Q: What does hybrid DFT (HSE06) give for a scandium-on-indium substitution in bixbyite indium oxide (charge +1, spin 1/2, on the In site with 6 O at a mean 2.19 Å, about C1 symmetry, nucleus: In with 5 O at 2.08 to 2.19 Å, 2.52 Å from the atom with the most spin) (remark: the isotropic part lacks core polarization)?
A: The ¹¹⁵In hyperfine A-tensor eigenvalue with the smallest absolute value is -244 MHz, the intermediate-magnitude principal value of the ¹¹⁵In hyperfine tensor is -250 MHz and the largest-magnitude principal component of the indium-115 hyperfine interaction is -258 MHz.